{"compound": "ordered Hf0.5Zr0.5N", "space_group": "P4/mmm", "method": "PBE", "density of states N(E) averaged over approximately E_F ± 0.2 eV [states/eV per atom]": 0.309, "average band velocity magnitude at E_F [10⁵ m/s]": 10.08}